Computed values

compound	system	theory	remark	result
NH2 on GaN(0001) covered by Cl at three-quarters of a monolayer, counted per top Ga atom	coverage 0.95 per nm², intact	rev-vdW-DF2//r2SCAN+rVV10	not checked against measurements; distant slab atoms move, so it may depend on the cell's size; the slab has an unscreened polarization field	adsorption energy (negative if bound) -1.56 eV
NH3 adsorbed on Ru(0001) precovered with 9.8 CO per nm²	1.02 nm² cell	RPBE//rev-vdW-DF2	the same calculation in rev-vdW-DF2 missed its lab check on clean surfaces	adsorption energy (negative if bound) -0.79 eV; change in adsorption energy from the clean surface (positive if weaker) -0.15 eV
HCOOH on (211)-oriented iridium with a preadsorbed MeCp density of 1.6 × 10¹⁴ cm⁻²	1.82 nm² cell	r2SCAN+rVV10//rev-vdW-DF2	the same calculation in rev-vdW-DF2 missed its lab check on clean surfaces	adsorption energy (negative if bound) -1.32 eV
CH3 on Al-terminated Al3Ti(110) with a preadsorbed Al(CH3) density of 5.7 × 10¹⁴ cm⁻²	1.4 nm² cell	optB88-vdW//rev-vdW-DF2	the same calculation in rev-vdW-DF2 missed its lab check on clean surfaces; the layer rearranges into a lower form than its reference; the search may have missed a lower arrangement of the layer	adsorption energy (negative if bound) -2.09 eV; change in adsorption energy from the clean surface (positive if weaker) -0.14 eV